First-principles data

Al5NiPt3 (P3m1), gallium-for-aluminum substitution (Ga_Al) (site 4 of 5), sublattice concentration 1/20
functional: HSE06 hybrid DFT
density of electronic states g(E) within roughly 0.4 eV on either side of the Fermi level: 0.386 states/eV per atom

C7Hf2Ta5 (R-3m), boron-for-carbon substitution (B_C) (site 4 of 4), 4.76% B doping
functional: r2SCAN meta-GGA
density of electronic states g(E) within roughly 0.4 eV on either side of the Fermi level: 0.263 states/eV per atom

Ca3MgN (Pm-3m), Fe substituting for Mg, 1 in 8
functional: DFT (PBEsol)
density of electronic states g(E) within roughly 0.4 eV on either side of the Fermi level: 0.767 states/eV per atom
spin polarisation in the vicinity of the Fermi level: -12.44 %
net μ_spin per cell: 2.794 μ_B
largest single-site spin moment (m_max): 3.130 μ_B

Pt3V2 (I4/mmm), nickel-for-platinum substitution (Ni_Pt) (next to 8 Pt and 4 V), sublattice concentration 1/15
functional: vdW-DF3-opt1
density of electronic states g(E) within roughly 0.4 eV on either side of the Fermi level: 0.843 states/eV per atom

CSi5 (Cmc2_1), nitrogen-for-carbon substitution (N_C), sublattice concentration 1/6
functional: r2SCAN meta-GGA
density of electronic states g(E) within roughly 0.4 eV on either side of the Fermi level: 0.098 states/eV per atom

AgB2Ba2O6 (C2/m)
functional: DFT (PBEsol)
density of electronic states g(E) within roughly 0.4 eV on either side of the Fermi level: 0.113 states/eV per atom

MnAl6 (Cmcm), Au substituting for Al (site 1 of 3), 1 in 24
functional: WC
density of electronic states g(E) within roughly 0.4 eV on either side of the Fermi level: 0.422 states/eV per atom

Mg4Pd2Sr (P4_2/mnm)
functional: SG4
density of electronic states g(E) within roughly 0.4 eV on either side of the Fermi level: 0.427 states/eV per atom

EuB6 (europium hexaboride) (Pm-3m)
functional: WC
density of electronic states g(E) within roughly 0.4 eV on either side of the Fermi level: 0.523 states/eV per atom
spin polarisation in the vicinity of the Fermi level: 91.79 %
largest single-site spin moment (m_max): 6.873 μ_B

AlGaTi (I4_1/amd), manganese-for-titanium substitution (Mn_Ti), sublattice concentration 1/8
functional: HISS
density of electronic states g(E) within roughly 0.4 eV on either side of the Fermi level: 0.286 states/eV per atom
spin polarisation in the vicinity of the Fermi level: -0.93 %
net μ_spin per cell: 3.817 μ_B
largest single-site spin moment (m_max): 4.123 μ_B

CoIrLaP2 (I-4m2), neutral interstitial carbon (C_i), 25 atoms per supercell
functional: vdW-DF
density of electronic states g(E) within roughly 0.4 eV on either side of the Fermi level: 0.651 states/eV per atom

MoNi2Cu (P4/mmm), Zn substituting for Ni, 1 in 16
functional: r2SCAN+rVV10
density of electronic states g(E) within roughly 0.4 eV on either side of the Fermi level: 0.709 states/eV per atom